{"compound": "CaVO₂", "space_group": "R-3m", "method": "r2SCAN+U and HSE06", "high-frequency dielectric constant": 4.45, "ionic dielectric constant": 5.37, "index of refraction (n)": 2.11, "double refraction": 0.054, "reflectance in the transparent region below the gap": 0.127, "electronic contribution to the polarizability [Å³ per formula unit]": 5.92}
{"compound": "BaY₂Te₄", "space_group": "Pnma", "system": "at a temperature of 600 K", "method": "r2SCAN+rVV10", "median heat-carrier MFP [nm]": 11, "median group velocity of heat-carrying phonons [km/s]": 1.7, "κ-weighted median phonon relaxation time [ps]": 6.5}
{"compound": "Gd2SiO5", "space_group": "P21/c", "method": "r²SCAN", "one-dimensional rms displacement of Gd atoms at 298 K [angstrom]": 0.069, "one-dimensional rms displacement of Si atoms at 298 K [angstrom]": 0.065, "one-dimensional rms displacement of O atoms at 298 K [angstrom]": 0.089}
{"compound": "CdCl2-type nickel dioxide", "system": "at a temperature of 300 K", "method": "r2SCAN+U+rVV10", "phonon frequency below which 50% of the heat is carried for a grain size of 100 nm [cm-1]": 213, "phonon frequency below which 90% of the heat is carried for a grain size of 100 nm [cm-1]": 383}
{"compound": "Ba2ZnTeO6", "space_group": "R-3m", "system": "electrons", "method": "HSE06+SOC", "S at carrier concentration 1e+18 cm⁻³ and T = 300 K [μV K⁻¹]": -375, "S at carrier concentration 1e+19 cm⁻³ and T = 300 K [μV K⁻¹]": -188, "S at carrier concentration 1e+20 cm⁻³ and T = 300 K [μV K⁻¹]": -59}
{"compound": "MgZn₂BeO₄", "space_group": "I-42m", "method": "r²SCAN", "remark": "signs depend on the cell's orientation", "ionic contribution to the Pockels coefficient r63 [pm/V]": -0.99, "ionic contribution to the Pockels coefficient r41 [pm/V]": -0.80}
{"compound": "Ga2AlAsTe3", "space_group": "Cm", "system": "electrons", "method": "HSE06+SOC", "S at carrier concentration 1e+18 cm⁻³ and T = 300 K [μV K⁻¹]": -405, "S at carrier concentration 1e+19 cm⁻³ and T = 300 K [μV K⁻¹]": -229, "S at carrier concentration 1e+20 cm⁻³ and T = 300 K [μV K⁻¹]": -99, "S at carrier concentration 1e+21 cm⁻³ and T = 300 K [μV K⁻¹]": -31}
{"compound": "Cs₃(B₁₂H₁₂)Cl", "space_group": "R-3m", "system": "mobile electrons", "method": "r2SCAN+SOC", "S at carrier concentration 1e+18 cm⁻³ and T = 600 K [μV K⁻¹]": -502, "S at carrier concentration 1e+19 cm⁻³ and T = 600 K [μV K⁻¹]": -308, "S at carrier concentration 1e+20 cm⁻³ and T = 600 K [μV K⁻¹]": -151, "S at carrier concentration 1e+21 cm⁻³ and T = 600 K [μV K⁻¹]": -62}
{"compound": "ZrCuSiAs-type LaZnAsO", "space_group": "P4/nmm", "system": "holes", "method": "r2SCAN+SOC", "remark": "The undoped crystal's own electrons and holes change the coefficient by 10 μV/K or more up to 10¹⁸ per cm³ at 900 K, and the second set's often at heavier doping and lower temperature too. Those values hang on the gap, and on giving electrons and holes the same relaxation time. r2SCAN usually makes a gap too narrow. HSE06 gives these bands a gap of 1.21 eV", "(S²σ/τ)_max at T = 300 K subject to abs(S) ≥ 100 μV/K [×10¹⁰ W/(m K² s)]": 9.0}
{"compound": "PdSbTe", "space_group": "P213", "method": "r²SCAN", "relative increase in electrical resistivity with temperature at 300 K [% per K]": 0.35, "electrical resistivity at 77 K [μΩ-cm]": 5.6, "ρ_wire (8 nm, 300 K, best of three axes) [μΩ-cm]": 62, "300 K current-weighted mean free path of conduction electrons [nm]": 8.0, "transport relaxation time τtr (Drude model, 300 K) [fs]": 12, "electronic heat conductivity λe at 300 K by the Wiedemann–Franz–Lorenz law [W m⁻¹ K⁻¹]": 25}
{"compound": "HfZrC2", "space_group": "P4/mmm", "method": "PBEsol+SOC", "unscreened plasma energy ħω_pl [eV]": 3.1, "rms Fermi velocity [×10⁶ m/s]": 0.61, "ħω_ln [meV]": 41, "Allen–Dynes root-mean-square phonon frequency ω2 [meV]": 52, "λ⟨ω²⟩ [meV²]": 450, "λ-weighted median phonon energy [meV]": 58}
{"compound": "KVO2(SeO4)·3H2O", "space_group": "P21", "system": "electrons", "method": "r2SCAN+SOC", "S at carrier concentration 1e+18 cm⁻³ and T = 900 K [μV K⁻¹]": -798, "S at carrier concentration 1e+19 cm⁻³ and T = 900 K [μV K⁻¹]": -600, "S at carrier concentration 1e+20 cm⁻³ and T = 900 K [μV K⁻¹]": -401, "S at carrier concentration 1e+21 cm⁻³ and T = 900 K [μV K⁻¹]": -197}
{"compound": "CaTiN₂", "space_group": "Pmmn", "method": "r2SCAN+SOC", "remark": "The undoped crystal's own electrons and holes change the coefficient by 10 μV/K or more up to 10¹⁸ per cm³ at 900 K, and the second set's often at heavier doping and lower temperature too. Those values hang on the gap, and on giving electrons and holes the same relaxation time. r2SCAN usually makes a gap too narrow. HSE06 gives these bands a gap of 1.84 eV", "Seebeck coefficient α at 600 K without doping [μV K⁻¹]": -282, "Seebeck coefficient α at 900 K without doping [μV K⁻¹]": -172}
{"compound": "Sr₃CrN₃", "space_group": "P6₃/m", "system": "mobile electrons", "method": "r2SCAN+SOC", "remark": "The undoped crystal's own electrons and holes change the coefficient by 10 μV/K or more up to 10²⁰ per cm³ at 300 K, up to 10²¹ at 600 K and up to 10²¹ at 900 K, and the second set's often at heavier doping and lower temperature too. Those values, of which some even have their sign reversed, hang on the overlap, and on giving electrons and holes the same relaxation time. r2SCAN can close a real gap. HSE06 gives these bands no gap", "highest power factor normalised by the relaxation time at 300 K [×10¹⁰ W/(m K² s)]": 0.090, "highest power factor normalised by the relaxation time at 600 K [×10¹⁰ W/(m K² s)]": 0.15, "highest power factor normalised by the relaxation time at 900 K [×10¹⁰ W/(m K² s)]": 0.20}
{"compound": "MgSc2MoO6", "space_group": "P1", "method": "r2SCAN+U and HSE06", "remark": "signs depend on the cell's orientation", "piezoelectric charge constant (d31) [pC/N]": -0.8, "piezoelectric charge constant (d32) [pC/N]": 1.0, "piezoelectric charge constant (d33) [pC/N]": -2.5, "piezoelectric charge constant (d34) [pC/N]": 1.6, "piezoelectric charge constant (d35) [pC/N]": 2.3, "piezoelectric charge constant (d36) [pC/N]": -0.8}
{"compound": "U₂(C₂O₄)F₆·2H₂O", "space_group": "C2/c", "system": "at a temperature of 300 K", "method": "r2SCAN+U", "frequency at which the normalised accumulated lattice thermal conductivity reaches 50% [cm-1]": 39, "frequency at which the normalised accumulated lattice thermal conductivity reaches 90% [cm-1]": 104}
{"compound": "niobium monosulfide", "space_group": "P-6m2", "method": "r²SCAN", "remark": "without LO-TO splitting", "highest Γ-point phonon frequency [cm-1]": 365}
{"compound": "FeRhNbO₆", "space_group": "P4₂nm", "method": "PBEsol+U", "high-frequency dielectric constant": 16.1, "ionic dielectric constant": 39.8, "index of refraction (n)": 4.02, "double refraction": 0.376, "reflectance in the transparent region below the gap": 0.362, "electronic contribution to the polarizability [Å³ per formula unit]": 19.5}
{"compound": "CaMgNiH₄", "space_group": "P2₁3", "method": "r²SCAN", "frequency of the strongest IR mode [cm-1]": 1558, "infrared intensity IIR of the strongest IR-active phonon [km/mol]": 1827, "summed IR intensity ΣI_IR [km/mol]": 5305, "maximum polar-mode LO frequency ωLO [cm-1]": 1653}
{"compound": "FeHC₅O₄", "space_group": "C2/m", "method": "r2SCAN+U and HSE06", "εs": 6.5}
{"compound": "Bi₂TeI", "space_group": "R-3m", "method": "r2SCAN+rVV10", "nearest-neighbour spacing d(Bi–Bi) [angstrom]": 3.03, "nearest-neighbour bond length d(Bi–Te) [angstrom]": 3.04, "nearest-neighbour bond length d(Bi–I) [angstrom]": 3.28}
{"compound": "Ca₆N₂Se₃", "space_group": "R-3c", "system": "at a temperature of 300 K", "method": "r²SCAN", "lattice thermal conductivity (kL) [W m⁻¹ K⁻¹]": 2.7, "isotope-pure lattice thermal conductivity (LTC) [W m⁻¹ K⁻¹]": 2.7, "lattice thermal conductivity at a grain size of 100 nm [W m⁻¹ K⁻¹]": 2.1, "lattice thermal diffusivity [mm²/s]": 1.5, "ρc_v [MJ/(m³ K)]": 1.72, "specific-heat-weighted anharmonic phonon linewidth in percent of frequency": 2.7}
{"compound": "KCuO", "space_group": "I4/mmm", "method": "r²SCAN", "average self-force constant of K [N/m]": 43, "average self-force constant of Cu [N/m]": 200, "average self-force constant of O [N/m]": 192}
{"compound": "CdZn₄Te₄Se", "space_group": "Imm2", "system": "3d core orbital of tellurium, reference: NiTe2, in space group 164", "method": "r²SCAN", "EB referred to the valence-band maximum (VBM) [eV]": 572.27, "core-level shift (CLS) [eV]": -0.35, "ΔBE (initial-state contribution) [eV]": -1.37, "screening contribution to the core-level shift [eV]": 1.02}
{"compound": "Ba₃Rh(CN)₃", "space_group": "P6₃/m", "method": "r2SCAN+SOC", "remark": "The undoped crystal's own electrons and holes change the coefficient by 10 μV/K or more up to 10¹⁹ per cm³ at 600 K and up to 10²⁰ at 900 K, and the second set's often at heavier doping and lower temperature too. Those values, of which some even have their sign reversed, hang on the gap, and on giving electrons and holes the same relaxation time. r2SCAN usually makes a gap too narrow. HSE06 gives these bands a gap of 0.97 eV", "intrinsic S at T = 300 K (DOS scattering model) [μV K⁻¹]": -900, "intrinsic S at T = 600 K (DOS scattering model) [μV K⁻¹]": -464, "intrinsic S at T = 900 K (DOS scattering model) [μV K⁻¹]": -319}
{"compound": "K3PtH5", "space_group": "P4/mbm", "system": "holes", "method": "HSE06+SOC", "S at carrier concentration 1e+18 cm⁻³ and T = 600 K [μV K⁻¹]": 691, "S at carrier concentration 1e+19 cm⁻³ and T = 600 K [μV K⁻¹]": 493, "S at carrier concentration 1e+20 cm⁻³ and T = 600 K [μV K⁻¹]": 298, "S at carrier concentration 1e+21 cm⁻³ and T = 600 K [μV K⁻¹]": 132}
{"compound": "Pb₂Bi₂Se₅", "space_group": "P-3m1", "method": "r2SCAN+SOC", "remark": "The undoped crystal's own electrons and holes change the coefficient by 10 μV/K or more up to 10¹⁸ per cm³ at 300 K, up to 10¹⁹ at 600 K and up to 10²⁰ at 900 K, and the second set's often at heavier doping and lower temperature too. Those values hang on the gap, and on giving electrons and holes the same relaxation time. r2SCAN usually makes a gap too narrow. HSE06 gives these bands a gap of 0.30 eV", "intrinsic S at T = 300 K (DOS scattering model) [μV K⁻¹]": -197, "intrinsic S at T = 600 K (DOS scattering model) [μV K⁻¹]": -138, "intrinsic S at T = 900 K (DOS scattering model) [μV K⁻¹]": -100}
{"compound": "IrSb₂", "space_group": "P2₁/c", "system": "at a temperature of 300 K", "method": "r²SCAN", "lattice thermal conductivity along the a axis [W m⁻¹ K⁻¹]": 18, "b-direction phonon thermal conductivity kph [W m⁻¹ K⁻¹]": 19, "phonon thermal conductivity parallel to c [W m⁻¹ K⁻¹]": 20}
{"compound": "Sr₂Sn₃O₈", "space_group": "C2/m", "method": "r²SCAN", "specific heat capacity at constant volume cV (T = 298 K) [J/g·K]": 0.386}
{"compound": "LaRuGe", "space_group": "P4/nmm", "method": "r²SCAN", "unscreened plasma energy ħω_pl [eV]": 3.2, "rms Fermi velocity [×10⁶ m/s]": 0.32, "ħω_ln [meV]": 12, "Allen–Dynes root-mean-square phonon frequency ω2 [meV]": 15, "λ⟨ω²⟩ [meV²]": 130, "λ-weighted median phonon energy [meV]": 12}
{"compound": "CuPt-ordered GaAlAs2", "space_group": "R3m", "method": "r²SCAN", "percentage change in lattice constant a for a volume change of 1%": 0.34, "percent expansion of the c axis for 1% volume expansion": 0.33}
{"compound": "ZrFeSi", "space_group": "Pnma", "method": "r²SCAN", "average phonon frequency of the Zr atoms [cm-1]": 182, "average phonon frequency of the Fe atoms [cm-1]": 202, "average phonon frequency of the Si atoms [cm-1]": 332}